orthorhombic ZrWMo [Imma, no. 74] by the RPA on a reaction (on r2SCAN's orbitals) => energy released on reaction with solid S (RPA) 3.35 eV per S atom
cubic Pd<sub>3</sub>Cu<sub>5</sub> [Im-3m, no. 229], reaction: uptake_S by the RPA on a reaction (on r2SCAN's orbitals, with some energies from r2SCAN) (remark: with the correction of another form of a product) => energy released on reaction with solid S (RPA) 0.73 eV per S atom
Mo5Ge3 [I4/mcm] by the RPA on a reaction (on r2SCAN's orbitals) => energy released on reaction with solid S (RPA) 1.36 eV per S atom
hexagonal CaCuP [P6<sub>3</sub>/mmc, no. 194] by the RPA on a reaction (on r2SCAN's orbitals) => energy released on reaction with solid S (RPA) 2.31 eV per S atom
cubic Cu<sub>7</sub>Ga [Fm-3m, no. 225] by the RPA on a reaction (on r2SCAN's orbitals) => energy released on reaction with solid S (RPA) 1.13 eV per S atom
orthorhombic MnFeP<sub>2</sub> [Pmc2<sub>1</sub>, no. 26] by the RPA on a reaction (on r2SCAN's orbitals) => energy released on reaction with solid S (RPA) 1.77 eV per S atom